DFT results

A neutral Tl monovacancy (site 2 of 2) in rhombohedral RbLaTl₂I₆ (R3, #146) (pure-element reservoirs, 30-atom supercell) was studied in SevenNet-l3i5 (machine-learned potential), where its formation enthalpy equals 0.69 eV.
Within r²SCAN, V$_{Cs}^{×}$ in monoclinic CsKIn$_{2}$I$_{4}$ (P2/m) (32-atom cell, from the pure elements) is found to have a formation enthalpy of 3.24 eV.
Zn$_{Sn}^{×}$ (4-fold site) in tetragonal CaZn$_{2}$Sn$_{2}$ (P4/nmm) (30-atom cell, from the pure elements) was studied in r²SCAN (remark: doubtful), where its formation enthalpy equals -0.24 eV.
V$_{Ti}^{×}$ (site 2 of 2) in monoclinic Ti$_{3}$C$_{2}$O (C2/m) (36-atom cell, from the pure elements) was studied in MACE-MPA-0 (machine-learned potential), where its formation enthalpy equals 4.87 eV.
Within r²SCAN+rVV10, V$_{Al}^{×}$ (site 4 of 5) in triclinic Mo$_{2}$NiAl$_{9}$ (P1) (36-atom cell, from the pure elements) (remark: doubtful: it includes the strain energy of another functional's geometry) is found to have a formation enthalpy of 1.89 eV.
Within MACE-MPA-0 (machine-learned potential), V$_{Cu}^{×}$ (site 3 of 3) in monoclinic CaAg$_{2}$Cu$_{9}$ (C2/m) (36-atom cell, from the pure elements) is found to have a formation enthalpy of 0.94 eV.
Within PET-OMat-S (machine-learned potential), V$_{Cr}^{×}$ in tetragonal TiCrAl$_{6}$ (P4/mmm) (32-atom cell, from the pure elements) is found to have a formation enthalpy of 1.04 eV.
Within r²SCAN+D3(BJ), a neutral As vacancy (site 1 of 4) in Ga7AlP4As4 (R3m) (48-atom cell, from the pure elements) (remark: doubtful: it includes the strain energy of another functional's geometry) is found to have a formation enthalpy of 3.77 eV.
Cd$_{Li}^{×}$ in tetragonal LiCdPSe$_{4}$ (I$\bar{4}$) (35-atom cell, from the pure elements) was studied in r²SCAN+rVV10 (remark: doubtful: it includes the strain energy of another functional's geometry), where its formation enthalpy equals 2.33 eV.
V$_{P}^{×}$ in skutterudite rhodium triphosphide (32-atom cell, Rh-rich) was studied in MACE-MPA-0 (machine-learned potential), where its formation enthalpy equals 1.90 eV.
Within HSE, V$_{N}^{×}$ (next to 4 Ti and 2 Zr) in monoclinic HfZr$_{3}$Ti$_{4}$N$_{4}$ (Pm) (24-atom cell, from the pure elements) (remark: doubtful: it includes the strain energy of another functional's geometry) is found to have a formation enthalpy of 4.29 eV.
Within LDA, a neutral Au-on-Bi antisite in K5AuBi2 (R-3m) (32-atom cell, from the pure elements) (remark: doubtful: it includes the strain energy of another functional's geometry) is found to have a formation enthalpy of 2.19 eV.